First-principles data

[r2SCAN+SOC] IrTiSi in Pnma, orthorhombic, W substituting for Ti (WTi), 1/8 substitution (remark: doubtful: it includes the strain energy of another functional's geometry): ΔE_sub = 1.78 eV